DFT results

1. orthorhombic ordered Hg0.25Cd0.75O in Pmn2_1: hybrid DFT (HSE06) computed minimum vertical gap between the valence and conduction bands 0.60 eV
2. rhombohedral In2(CN2)3 in R-3c: hybrid DFT (HSE06) computed minimum vertical gap between the valence and conduction bands 3.38 eV, computed energy gap including spin-orbit interaction 3.38 eV, ρ 3.73 g/cc, energy relative to the most stable decomposition products 77 meV/atom